Computed values

Pb4SO3, isolated sheet | DFT (PBE) | average nearest-neighbour interatomic distance 2.401 angstrom | geometric thickness (center to center of the outermost atoms) 2.452 angstrom | cell parameter a 6.096 angstrom | mean O–neighbor distance (4 nearest neighbors) 2.430 angstrom | mean S–neighbor distance (4 nearest neighbors) 2.645 angstrom
CuZnAl4 [I422, #97], (100) facet, 12.4 Å slab | DFT (PBE) | average nearest-neighbour interatomic distance 2.542 angstrom | geometric slab thickness excluding atomic radii 10.72 angstrom | smallest interatomic separation 2.463 angstrom
ZrHfSe4 [I-4m2, #119], (100) facet, 5.3 Å slab | DFT (PBEsol) | average nearest-neighbour interatomic distance 2.524 angstrom | geometric slab thickness excluding atomic radii 3.339 angstrom | smallest interatomic separation 2.460 angstrom
In4GaAs2Bi3 [I-4m2, #119], (100) facet, 6.9 Å slab | DFT (PBE) | average nearest-neighbour interatomic distance 2.769 angstrom | geometric slab thickness excluding atomic radii 5.410 angstrom | smallest interatomic separation 2.500 angstrom
PdNiInSb, (100) film, about 7 Å thick (on the ordered crystal's own axes), with Ga for the outermost In | DFT (PBEsol) | average nearest-neighbour interatomic distance 2.484 angstrom | geometric thickness (center to center of the outermost atoms) 5.753 angstrom | distance from a substituent to the closest unsubstituted atom of the slab 2.461 angstrom
orthorhombic tridymite (SiO2) [C2221, #20], (110) facet, 13.2 Å slab | DFT (PBE) | average nearest-neighbour interatomic distance 1.592 angstrom | geometric slab thickness excluding atomic radii 12.05 angstrom | smallest interatomic separation 1.536 angstrom
hcp In, (0001) facet, 15.8 Å slab | r2SCAN meta-GGA | average nearest-neighbour interatomic distance 3.293 angstrom | geometric slab thickness excluding atomic radii 13.33 angstrom | smallest interatomic separation 3.283 angstrom
AlBN2 [R3m, #160], (11-20) facet, 7.1 Å slab | r2SCAN meta-GGA | average nearest-neighbour interatomic distance 1.591 angstrom | geometric slab thickness excluding atomic radii 5.943 angstrom | smallest interatomic separation 1.452 angstrom
HgSO4 [Pmn21, #31], (100) facet, 16.4 Å slab | DFT (PBEsol) | average nearest-neighbour interatomic distance 1.612 angstrom | geometric slab thickness excluding atomic radii 15.43 angstrom | smallest interatomic separation 1.476 angstrom
InGa4P5 [R3m, #160], (11-20) facet, 5.9 Å slab | DFT (PBEsol) | average nearest-neighbour interatomic distance 2.356 angstrom | geometric slab thickness excluding atomic radii 4.676 angstrom | smallest interatomic separation 2.319 angstrom
ZrSiO4 [I41/amd, #141], (110) facet, 9.4 Å slab | DFT (PBEsol) | average nearest-neighbour interatomic distance 1.721 angstrom | geometric slab thickness excluding atomic radii 8.893 angstrom | smallest interatomic separation 1.626 angstrom
GeSiN2O [Cm, #8], (010) facet, 6.0 Å slab | DFT (PBEsol) | average nearest-neighbour interatomic distance 1.684 angstrom | geometric slab thickness excluding atomic radii 5.583 angstrom | smallest interatomic separation 1.629 angstrom
PtCuAl4 [I422, #97], (100) facet, 9.2 Å slab | DFT (PBE) | average nearest-neighbour interatomic distance 2.520 angstrom | geometric slab thickness excluding atomic radii 7.585 angstrom | smallest interatomic separation 2.482 angstrom
HfZr [P-6m2], (11-20) surface, 6.3 Å film | DFT (PBEsol) | average nearest-neighbour interatomic distance 2.979 angstrom | geometric slab thickness excluding atomic radii 4.470 angstrom | smallest interatomic separation 2.979 angstrom
RuRh [C2, #5], (100) facet, 9.1 Å slab | DFT (PBEsol) | average nearest-neighbour interatomic distance 2.564 angstrom | geometric slab thickness excluding atomic radii 7.784 angstrom | smallest interatomic separation 2.500 angstrom
Sn3S2Se4 [R3, #146], isolated sheet, N = 2 layers | PBE+D3(BJ) | average nearest-neighbour interatomic distance 2.653 angstrom | geometric thickness (center to center of the outermost atoms) 9.195 angstrom | mean spacing of neighbouring layers 5.967 angstrom
RbLiF2 [C2/c], (001) surface, 11.6 Å film | DFT (PBEsol) | average nearest-neighbour interatomic distance 2.045 angstrom | geometric slab thickness excluding atomic radii 10.49 angstrom | smallest interatomic separation 1.746 angstrom
HfTaN2 [P-6m2, #187], (11-20) facet, 9.0 Å slab | DFT-LDA | average nearest-neighbour interatomic distance 2.114 angstrom | geometric slab thickness excluding atomic radii 7.515 angstrom | smallest interatomic separation 2.001 angstrom
rock-salt PbS, (001) facet, 8.8 Å slab | DFT-LDA | average nearest-neighbour interatomic distance 2.831 angstrom | geometric slab thickness excluding atomic radii 5.679 angstrom | smallest interatomic separation 2.823 angstrom
Hf3ZrSe8 [P-3m1], sheet, 2 layers | PBE+D3(BJ) | average nearest-neighbour interatomic distance 2.671 angstrom | geometric thickness (center to center of the outermost atoms) 9.269 angstrom | mean spacing of neighbouring layers 6.092 angstrom
SrS, (001) film, about 9 Å thick, with Ba for the outermost Sr | DFT-LDA | average nearest-neighbour interatomic distance 2.954 angstrom | geometric thickness (center to center of the outermost atoms) 6.147 angstrom | distance from a substituent to the closest unsubstituted atom of the slab 2.957 angstrom
WMo2 [Fmmm, #69], (010) facet, 4.4 Å slab | DFT (PBEsol) | average nearest-neighbour interatomic distance 2.558 angstrom | geometric slab thickness excluding atomic radii 2.037 angstrom | smallest interatomic separation 2.551 angstrom
ScVSi2 [Pmn21, #31], (100) facet, 5.4 Å slab | DFT (PBE) | average nearest-neighbour interatomic distance 2.493 angstrom | geometric slab thickness excluding atomic radii 4.029 angstrom | smallest interatomic separation 2.383 angstrom
Cu2NiSn [Cmcm, #63], (001) facet, 6.5 Å slab | DFT (PBE) | average nearest-neighbour interatomic distance 2.612 angstrom | geometric slab thickness excluding atomic radii 4.792 angstrom | smallest interatomic separation 2.576 angstrom